DFT results

Ir4SbAs3Se4 (space group R3) was studied in WC (remark: doubtful: it includes the strain energy of another functional's geometry), where its IrSbSe–IrAsSe mixing energy (P213 endmembers as reference) equals 24.25 meV per atom.